First-principles data

| crystal | symmetry | case | functional | result |
|---|---|---|---|---|
| Al1 Ga2 N3 Sn6 | C2/m, No. 12 | - | r2SCAN meta-GGA | electronic density of states near the Fermi level (within about 0.4 eV) 0.311 states/eV per atom |
| Mo1 S8 Ta1 V1 Zr1 | Pmm2, No. 25 | - | TM | electronic density of states near the Fermi level (within about 0.4 eV) 0.444 states/eV per atom; spin polarization around the Fermi energy 27.40 %; largest single-site spin moment (m_max) 0.885 μ_B |
| Au4 Ni3 | I4/mmm, No. 139 | no spin | r2SCAN meta-GGA | electronic density of states near the Fermi level (within about 0.4 eV) 1.167 states/eV per atom |
| NbTe | P63/mmc | - | r2SCAN meta-GGA | electronic density of states near the Fermi level (within about 0.4 eV) 0.643 states/eV per atom |